Simulation summary

When crystalline Ga2(NiPr2)2H4 (molecular solid, C2/c, 2 f.u. per primitive cell, assumed isostructural with the aluminum analogue) is calculated with PBE0-D4//rev-vdW-DF2 (remark: the same calculation in rev-vdW-DF2 missed its lab check on differences between like compounds; melting and decomposition are ignored; this method overstates metal-organics' vapor pressures, on average over tenfold; a very soft mode may overstate the entropy and pressure), the log10(p_vap/Pa) at 25 °C is -1.8, the log10(p_vap/Pa) at 100 °C is 1.8, the log10(p_vap/Pa) at 150 °C is 3.5, the log10(p_vap/Pa) at 200 °C is 4.8 and the subl. temp. (VP = 1 mmHg) is 382 K.